Simulation summary

r2SCAN meta-GGA run on ScCoP (space group Pnma) finished: volume per atom = 13.7 Å³ per atom
r2SCAN+rVV10 run on KZnInP2 (space group C2/m) finished: volume per atom = 25.3 Å³ per atom
r2SCAN meta-GGA run on MnCoNiSi (space group F-43m) finished: volume per atom = 11.4 Å³ per atom
r2SCAN meta-GGA run on Bi4V2O11 (space group P21/c) finished: volume per atom = 14.4 Å³ per atom